DFT results

CuNb$_2$Se$_6$ (copper niobium selenide) (space group C2/m, no. 12) by rVV10 -> theoretical band gap 0.00 eV